compound & symmetry & method & result \\
\hline
monoclinic BGdO5Si & No. 14 & r2SCAN+U, at the ground state's structure & predicted Ce³⁺ 5d level position below the host CBM 0.82 eV \\
orthorhombic Ba-Au-Zn compound Ba2Au2Zn & No. 71 & r2SCAN & ρ_calc 8.18 g/cm^3; cohesive energy 3.09 eV per atom; DOS at the Fermi level 0.398 per eV per atom \\